According to r²SCAN, a S–N defect pair (S_C–N_i) in 4H-carborundum (4H polytype, charge -1, Cs symmetry, local vibrational mode: the only one) has an isotope shift of the harmonic wavenumber (¹⁵N in place of ¹⁴N at the defect's N) of -18.2 cm-1.
At the r²SCAN level, an Al–Si defect pair (Al_In–Si_In) in bixbyite diindium trioxide [No. 206] (charge +1, C1 symmetry, local vibrational mode: the 3rd highest of 8 found about its light atoms, mainly a stretch of O-Si) (remark: its lab check passed, but had no case like this; the structure may be metastable in r2SCAN; the defect has a further local mode, which wasn't calculated) shows an isotope shift of the harmonic wavenumber (³⁰Si in place of ²⁸Si at the defect's Si) of -7.5 cm-1 and an isotope shift of the harmonic wavenumber (¹⁸O in place of ¹⁶O at an O 1.70 Å from the defect's Si) of -26.8 cm-1.